{"formula": "Ag₂OsBr₆", "sg": "R-3", "xc": "r2SCAN+rVV10", "bulk modulus [GPa]": 21}